r2SCAN run on trigonal Pd₄Cu₇Au intermetallic in P-3m1, #164 finished: absorption of a small sphere in water (400 to 700 nm) = 22 μm²/μm³, absorption of a small sphere in water (700 to 1350 nm) = 4.8 μm²/μm³